monoclinic Al4ScLa [C2/m, monoclinic], neutral Sc vacancy (V_Sc), calculated in a cell of 36 atoms; HSE06; D(E) averaged from about 0.4 eV below to about 0.4 eV above EF: 0.437 states/eV per atom
Ba4Zn3 [R-3m]; r²SCAN; D(E) averaged from about 0.4 eV below to about 0.4 eV above EF: 1.000 states/eV per atom
cubic Cr2ZnTe4 [Fd-3m, cubic], neutral native Zn interstitial (Zn_i), calculated in a cell of 28 atoms; BEEF-vdW; D(E) averaged from about 0.4 eV below to about 0.4 eV above EF: 0.287 states/eV per atom; spin polarisation in the vicinity of the Fermi level: 79.38 %; net spin magnetisation per cell: 25.79 μB; max. atomic spin moment ms: 3.349 μB
Ba5P3 [P63/mcm]; r²SCAN; D(E) averaged from about 0.4 eV below to about 0.4 eV above EF: 0.338 states/eV per atom
triclinic V4CaO8 [P1, triclinic]; mBEEF; D(E) averaged from about 0.4 eV below to about 0.4 eV above EF: 0.269 states/eV per atom; spin polarisation in the vicinity of the Fermi level: 99.99 %; max. atomic spin moment ms: 1.903 μB
tetragonal InPt4P [P4/mmm, tetragonal], neutral Pt vacancy (V_Pt), calculated in a cell of 24 atoms; MS0; D(E) averaged from about 0.4 eV below to about 0.4 eV above EF: 0.340 states/eV per atom
Pd5SnTe2 [Fmmm]; LDA; D(E) averaged from about 0.4 eV below to about 0.4 eV above EF: 0.426 states/eV per atom
trigonal TiHfBr6 [P-31m, trigonal], neutral H interstitial defect (H_i), calculated in a cell of 24 atoms; rVV10; D(E) averaged from about 0.4 eV below to about 0.4 eV above EF: 0.358 states/eV per atom; spin polarisation in the vicinity of the Fermi level: 35.03 %; net spin magnetisation per cell: 0.999 μB; max. atomic spin moment ms: 0.944 μB
trigonal SnNb6S8 [P-3, trigonal], substitutional O on the S site (O_S) (6-fold site), sublattice concentration 1/16; LDA; D(E) averaged from about 0.4 eV below to about 0.4 eV above EF: 0.388 states/eV per atom
orthorhombic Al8CoRu7 [Cmmm, orthorhombic], neutral Al vacancy (V_Al) (next to 8 Ru), calculated in a cell of 32 atoms; HSE06; D(E) averaged from about 0.4 eV below to about 0.4 eV above EF: 0.599 states/eV per atom
orthorhombic Al8Cu3Ag2 [Cmmm, orthorhombic]; HSEsol; D(E) averaged from about 0.4 eV below to about 0.4 eV above EF: 0.205 states/eV per atom
trigonal AlGa2Ni3 [P-3m1, trigonal], substitutional Zn on the Ga site (Zn_Ga), sublattice concentration 1/12; r²SCAN; D(E) averaged from about 0.4 eV below to about 0.4 eV above EF: 0.456 states/eV per atom